Q: What does r2SCAN+rVV10//rev-vdW-DF2 give for SiH3SiH2 adsorbed on Rh(211) precovered with 1.7 acac per nm² (1.78 nm² cell, acac: acetylacetonate) (remark: the same calculation in rev-vdW-DF2 missed its lab check on clean surfaces; an adsorbed state may be short-lived; the clean surface was searched harder than the layer; the slab's lower magnetic state isn't used; the clean surface's cell may differ in width)?
A: The adsorption energy penalty vs. the clean surface (positive = weaker binding) is 1.09 eV.